DFT results

F6GaLiRb2 (R-3m, rhombohedral); DFT-r2SCAN; crystallographic density D_x 4.30 g/cc; energy relative to competing phases -18 meV/atom; cohesive energy of the solid 4.22 eV/atom
Br6Cs2MgMn (Fm-3m, cubic); r²SCAN+rVV10; crystallographic density D_x 4.47 g/cc; energy relative to competing phases 30 meV/atom; cohesive energy of the solid 3.31 eV/atom
CuGaPt2 (P4/mmm, tetragonal); DFT-PBEsol; crystallographic density D_x 15.75 g/cc; total DOS at the Fermi energy 0.24 per eV per atom
K2OSZn (Ima2, orthorhombic); DFT-r2SCAN; crystallographic density D_x 2.96 g/cc; energy relative to competing phases 77 meV/atom; cohesive energy of the solid 3.14 eV/atom